Computed values

NaCrGe2O6 (C2/c) by r2SCAN+U => elastic constant (C44) 61.5 GPa, elastic constant (C55) 29.8 GPa, elastic constant (C66) 77.0 GPa, elastic constant (C15) 28.3 GPa, elastic constant (C25) 18.9 GPa, elastic constant (C35) 16.4 GPa